DFT results

r²SCAN predicts that (0001) cleavage through a layer of substitutional In on Ru sites in Ru (P63/mmc, #194) (3.95 In atoms/nm² (1 per 4 primitive surface cells), charge-neutral supercell, cleaved between atomic layers 2.13 Å apart) (remark: this method missed its lab check; r2SCAN probably overstates the clean faces' magnetism) has a change in the relaxed work of separation per In atom (its segregation energy from the crystal to the new surface, negative if it embrittles) of -2.37 eV and a relative change in the relaxed work of separation (from the pure crystal's) of -26.1 %.